[scalar-relativistic CCSD(T)] Kr–Kr pair (neutral atoms, isolated), lowest electronic state found, relative to the separate atoms (remark: the same calculation in r2SCAN missed its lab check on noble gases' repulsion below 80 eV): interatomic potential energy U(r) at r = 0.6 Å = 1149.1 eV, interatomic potential energy U(r) at r = 0.7 Å = 660.8 eV, interatomic potential energy U(r) at r = 0.8 Å = 411.9 eV, interatomic potential energy U(r) at r = 0.9 Å = 272.6 eV, interatomic potential energy U(r) at r = 1 Å = 186.7 eV, interatomic potential energy U(r) at r = 1.1 Å = 129.7 eV
[ωB97X-D3(BJ)] reactant complex for gas-phase abstraction from RuOF4 by atomic hydrogen to give RuOF3 and HF, doublet: S − S(separated reactants) at 298 K and 1 bar = -43.1 J/(mol K), total Hirshfeld charge of the reactant 1 fragment = -0.01 e, spin density summed over the first reactant's atoms = 0.01
[CCSD(T)//ωB97X-D3(BJ)] the gas-phase dissociative electron attachment e⁻ + GaMeI → GaMe + I⁻ (remark: not checked against measurements): thermochemical threshold at 0 K = -1.33 eV
[harmonic transition-state theory on RPBE//rev-vdW-DF2] *CH2CHCHC → *CHCHCHC + *H over Rh(111): log10 of the rate constant of the forward reaction in s⁻¹ at 200 °C = 6.3, log10 of the rate constant of the forward reaction in s⁻¹ at 300 °C = 7.4, log10 of the rate constant of the forward reaction in s⁻¹ at 400 °C = 8.2, log10 kb (s⁻¹ per site, unit coverages) at 300 °C = 7.5
[r2SCAN+rVV10] clean GaN (10-10) facet, reaction In(CH3)3(g) → In(CH3)2* + CH3* (dissociative adsorption; In(CH3)2 goes to the N atom and CH3 to the Ga atom) at two bonded surface atoms (bare Ga and bare N), 1.32 nm² cell: change in the pre-reaction adsorption energy on including ZPE = 0.05 eV, zero-point vibrational contribution to the energy of reaction, with the separated reactants as the zero of energy and the product as the final state = 0.08 eV
[PBE0-D3(BJ)//ωB97X-D3(BJ)] gas-phase ion-pair formation e⁻ + SnMe3 → SnMe2⁺ + CH3⁻ + e⁻ (remark: not checked against measurements): thermochemical threshold at 0 K = 9.33 eV
[r2SCAN+rVV10] NH2/NH-terminated β-Si3N4(0001) (6.0 NH2 nm⁻², 6.0 NH nm⁻²), band of the N-H stretch of weakly hydrogen-bonded NH bonded to two Si (one mode per cell) at the reacting site after the step N-H* + SiH3(NiPr2) → N-SiH3* + HNiPr2, 1.5 nm² cell (remark: not checked against measurements; the product may have lower forms): infrared intensity per cell for polarization perpendicular to the surface = 10 km/mol
[transition-state theory on RPBE with r2SCAN+rVV10's prefactor] one adsorbed Ru atom on an W(100) substrate (remark: the same calculation in r2SCAN+rVV10 missed its lab check on barriers; the prefactor is assumed, and may be tenfold off): surface exchange rate per path for the adatom at 25 °C = 1.6e-17 s⁻¹, surface exchange rate per path for the adatom at 100 °C = 1.2e-11 s⁻¹, surface exchange rate per path for the adatom at 250 °C = 5.7e-05 s⁻¹, surface exchange rate per path for the adatom at 400 °C = 0.29 s⁻¹
[r2SCAN+rVV10] TiN(111), with a full layer of O in the places of the next N (remark: an idealized termination): work function Φ = 5.63 eV
[RPBE//rev-vdW-DF2] elementary step SiClF* → SiF* + Cl* on the Ni-terminated (100) surface of δ-Ni2Si (axes b < a < c) (remark: not checked against measurements): ΔEr (each adsorbed species calculated separately) = -0.22 eV
[HSE06 ΔSCF on r2SCAN+rVV10 geometries] bare MgO(100), N atom (in H9NSi3; bonded to 3 Si, and to Mg of the surface) of reacted trisilylamine (rearranged), coverage 0.71 per nm² (remark: not checked against measurements; other products may be lower): ΔBE(N 1s) vs. gas-phase SiH3(NSi2H6) (reference N bonded to 3 Si) = -2.56 eV
[HSE06-D3//r2SCAN+rVV10] HCHO on Si(100)-(2×1) with each dimer atom capped by a single H, coverage 0.85 per nm², reacted: CH3O (with H from the surface, on Si) (remark: not checked against measurements; other products may be lower): reactive adsorption energy from the gas (negative if exothermic) = -2.07 eV
[transition-state theory on r2SCAN+rVV10] amorphous SiO2 with 4.1 OH per 100 Å² of surface, reaction O-H* + Ru(tmm)(CO)3 → O-Ru(CO)3(tmm·H)* (Ru(tmm)(CO)3 = tricarbonyl(trimethylenemethane)ruthenium) at a full inhibitor layer of 1,2,4-triazole (bound by triazole + OH* → C2H2N3* + H2O; 3.4 per nm²), less one molecule per cell,, 1.45 nm² cell, gas at 10 Pa (remark: not checked against measurements; one patch of a glass that a learned potential made; the product can fall back, so it assumes a further step that takes 1 s; the slab has a lower form; with estimated vibrations): log10 of the net rate per site in s⁻¹ at 150 °C, for this reaction in the absence of competing ones = -11.5, log10 of the net rate per site in s⁻¹ at 250 °C, for this reaction in the absence of competing ones = -11.7, log10 of the net rate per site in s⁻¹ at 350 °C, for this reaction in the absence of competing ones = -12.1
[HSE06-D3(BJ)//r2SCAN+rVV10] clean Si(001)-2×1, reaction SiH2Cl2(g) → SiHCl2* + H* (dissociative adsorption; SiHCl2 goes to the As atom and H to the Si atom) at the two atoms of one dimer (bare Si and bare As), 2.36 nm² cell (remark: not checked against measurements; its electronic state is in doubt): adsorption energy prior to reaction, negative for binding = -0.64 eV, reaction energy relative to the separated reactants = -1.42 eV
[harmonic transition-state theory on RPBE//rev-vdW-DF2] the reaction cyclo[CCCH(O)CHCH]* → CCHCHCH(C)O* on Ir(211): log10 of the rate constant of the forward reaction in s⁻¹ at 200 °C = 4.2, log10 of the rate constant of the forward reaction in s⁻¹ at 300 °C = 5.8, log10 of the rate constant of the forward reaction in s⁻¹ at 400 °C = 6.9, decadic logarithm of the backward rate coefficient in s⁻¹ at 300 °C = 0.6
[ωB97M-V//ωB97X-D3(BJ)] gas-phase dissociative ionization e⁻ + BCl(OtBu) → BCl⁺ + OtBu + 2 e⁻ (remark: not checked against measurements): thermochemical threshold at 0 K = 14.05 eV